| crystal | system | method | remark | result |
|---|---|---|---|---|
| reactant complex of the gas-phase reaction Al(CH3CH(CH3)O)(CH3)2 + B(OH)(OSiH3)2 → Al(OB(OSiH3)2)(CH3)2 + CH3CH(CH3)OH | singlet; second reactant: a molecular model of boron's hydroxyl; surface modeled: silica | PBE0-D3(BJ)//ωB97X-D3(BJ) | not checked against measurements | 298 K enthalpy referenced to the isolated reactants -122.7 kJ mol⁻¹ |
| 4H-SiC | point defect Cu_Si, 4H polytype, charge -1, spin 1, on the hexagonal site of Si, about C3v symmetry, nucleus: C with 3 Si at 1.82 Å and 1 Cu at 2.00 Å, 2.0 Å from the atom with the most spin | DD-PBE0 on HSE06 geometries | not fully relaxed | isotropic ¹³C hyperfine coupling constant -3.07 MHz; b(¹³C) (where A∥ = a + 2b) -0.44 MHz; spin density integrated over the atom's Voronoi cell 0.033 electrons |
| clean silicon (001) surface with a 2×1 reconstruction | reaction Si3H8(g) → SiH(SiH3)2* + H* (dissociative adsorption; SiH(SiH3)2 goes to the Ge atom and H to the Si atom) at the two atoms of one dimer (bare Si and bare Ge), 2.36 nm² slab cell | transition-state theory on HSE06-D3(BJ)//r²SCAN+rVV10 | r2SCAN+rVV10 missed its lab check on barriers | log10[k(1000 °C)/s⁻¹], starting from the adsorbed state 10.3 |
| gas-phase reaction Ta(tBu)Cl4 → TaHCl4 + Me2C=CH2 | - | PBE0-D3(BJ) | not checked against measurements; the saddle lies below the separated products | single-step barrier height in enthalpy at 298 K 87.6 kJ mol⁻¹; single-step entropy of activation, ΔS‡, at 298 K and 1 bar -20 J/(mol K) |
| reaction Ru(PhEt)* → Ru* + PhEt* on Ru(10-15) | PhEt: ethylbenzene | harmonic transition-state theory on RPBE//rev-vdW-DF2 | the barrier may be too low, as DFT didn't follow the whole path | log10(k_f/s⁻¹) at 200 °C 1.8; log10(k_f/s⁻¹) at 300 °C 3.7; log10(k_f/s⁻¹) at 400 °C 5.1; log10 of the backward rate constant in site⁻¹ s⁻¹ at 300 °C and unit coverages 4.9 |
| gaseous PdS | name: palladium monosulfide | ωB97M-V//ωB97X-D3(BJ) | not checked against measurements | vertical ionization potential 8.43 eV; IP_ad 8.42 eV; vertical electron affinity 1.86 eV; adiabatic EA 1.89 eV; vertical detachment energy (VDE) of the anion 1.90 eV |
| gaseous PtOF | name: fluorooxoplatinum | ωB97M-V without VV10//ωB97X-D3(BJ) | not checked against measurements; a ground state's spin is unsure | average static electronic dipole polarizability 5.58 Å^3 |
| gaseous MnCl(CO)5 | name: pentacarbonylchloromanganese | ωB97X-D3(BJ) | - | widest angle at manganese between Mn–C and Mn–Cl bonds 180 ° |
| wurtzite ZnO | (0001) film at +1% biaxial strain, uniform polarization reversal through the layered hexagonal structure | HSE06 on r²SCAN+rVV10 geometries | - | calculated VBM–CBM gap (at the transition state) 2.86 eV |
| gaseous LaHEt2 | name: diethylhydridolanthanum | r²SCAN-D4//ωB97X-D3(BJ) | not checked against measurements | vertical ionization potential 7.36 eV; adiabatic ionization potential with rearrangement of the cation 6.73 eV; vertical electron affinity 0.25 eV; adiabatic EA 0.46 eV; vertical detachment energy (VDE) of the anion 0.65 eV |
| tetragonal BaTiO3 with a barium vacancy at a 180° domain wall on the (100) plane | a and b fixed to the SrTiO3 lattice, q = -2, defect site (0, 0, 0) in the paraelectric reference cell, 65 Å² of wall per defect, wall kept planar as it moves | PBEsol on r²SCAN+rVV10 geometries | not checked against measurements | domain-wall propagation barrier in the absence of the defect, at equal wall area 0.307 eV |
| Pt(CH2)(CH3)(CO)2* → Pt(CH3)(CO)2* + CH2* on Si-terminated PtSi(011) (lattice parameters b < a < c) | - | r²SCAN+rVV10//rev-vdW-DF2 | the same calculation in rev-vdW-DF2 missed its lab check | E_a from the adsorbed reactant 0.69 eV |